Calculations on N substituting for O in stishovite (SiO2) (P42/mnm) (12.5% N) with DFT-LDA yield a total magnetization of the cell of 0.906 μ_B and a maximum local spin moment of 0.684 μ_B. Calculations on a neutral arsenic monovacancy (V_As) (site 2 of 3) in Al₂As₃In₄Sb₃ (P1, no. 1) (supercell size: 24 atoms) with DFT (PBE) (remark: doubtful) yield a total magnetization of the cell of 0.085 μ_B and a maximum local spin moment of 0.005 μ_B. With DFT-LDA, we obtain for a neutral bromine monovacancy (V_Br) in BrGe₃I₅ (P3m1, no. 156) (supercell size: 36 atoms) (remark: doubtful: the moment doesn't fit the electron count, so bands are partly filled on this k-mesh) a total magnetization of the cell of 0.777 μ_B and a maximum local spin moment of 0.173 μ_B. With r2SCAN meta-GGA, we obtain for substitutional phosphorus on the oxygen site (P_O) (4-fold site) in hafnia (Pbca, no. 61) (1 of 32 replaced) a total magnetization of the cell of 1 μ_B and a maximum local spin moment of 0.339 μ_B. With PBE+D3, we obtain for neutral hydrogen in an interstitial position (Hᵢ) in ordered Sn₀.₅Si₀.₅O₂ (C222₁, no. 20) (supercell size: 24 atoms) a total magnetization of the cell of 1 μ_B and a maximum local spin moment of 0.258 μ_B. Calculations on Ga substituting for Zn in CdZnSeTe (R3m) (1 in 7) with DFT (PBE) (remark: doubtful: the moment doesn't fit the electron count, so bands are partly filled on this k-mesh) yield a total magnetization of the cell of 0.778 μ_B and a maximum local spin moment of 0.262 μ_B. Calculations on a neutral cadmium monovacancy (V_Cd) (next to 3 Se and 1 Te) in Cd₃SeTe₂ (P3m1, no. 156) (supercell size: 24 atoms) with r2SCAN+rVV10 (remark: doubtful: the moment doesn't fit the electron count, so bands are partly filled on this k-mesh) yield a total magnetization of the cell of 0.968 μ_B and a maximum local spin moment of 0.104 μ_B. With RPBE, we obtain for a neutral phosphorus monovacancy (V_P) (next to 2 B) in AlB₃P₄ (P-4m2, no. 115) (supercell size: 32 atoms) a total magnetization of the cell of 1 μ_B and a maximum local spin moment of 0.048 μ_B. With DFT (PBE), we obtain for substitutional scandium on the magnesium site (Sc_Mg) in magnesium osmium hydride Mg₂OsH₆ (Fm-3m, no. 225) (1 of 16 replaced) (remark: doubtful) a total magnetization of the cell of 0.335 μ_B and a maximum local spin moment of 0.080 μ_B. With DFT-LDA, we obtain for substitutional bismuth on the magnesium site (Bi_Mg) (site 1 of 2) in ordered MgGe₀.₅Si₀.₅N₂ (P2₁, no. 4) (1 of 8 replaced) a total magnetization of the cell of 1 μ_B and a maximum local spin moment of 0.744 μ_B. With WC, we obtain for a neutral magnesium monovacancy (V_Mg) in rock-salt magnesia (supercell size: 54 atoms) a total magnetization of the cell of 1.995 μ_B and a maximum local spin moment of 0.195 μ_B. Calculations on substitutional lead on the bismuth site (Pb_Bi) (site 2 of 2) in a sheet of Bi₂InS₂SbTe₄ (1 of 4 replaced) with r2SCAN+rVV10 (remark: doubtful: the moment doesn't fit the electron count, so bands are partly filled on this k-mesh) yield a total magnetization of the cell of 0.892 μ_B and a maximum local spin moment of 0.067 μ_B. Calculations on a neutral Al vacancy (site 1 of 8) in Al8P3As5 (Cm) (32-atom cell) with PBE+D3(BJ) (remark: doubtful: the moment doesn't fit the electron count, so bands are partly filled on this k-mesh) yield a total magnetization of the cell of 1.115 μ_B and a maximum local spin moment of 0.219 μ_B. With PBE0, we obtain for Bi substituting for Se (site 3 of 3) in Mo2Se3Te (P3m1) (under -1.5% of biaxial strain in the (0001) plane, 1 in 12) (remark: doubtful) a total magnetization of the cell of 0.000 μ_B and a maximum local spin moment of 0.000 μ_B. Calculations on a neutral zirconium monovacancy (V_Zr) in ordered Hf₀.₅Zr₀.₅O₂ (P-4m2, no. 115) (supercell size: 24 atoms) with DFT (PBE) yield a total magnetization of the cell of 4 μ_B and a maximum local spin moment of 0.574 μ_B. Calculations on substitutional nitrogen on the oxygen site (N_O) (6-fold site) in ordered Rb₀.₅Na₀.₅HO (Pm, no. 6) (1 of 12 replaced) with DFT (PBEsol) yield a total magnetization of the cell of 1 μ_B.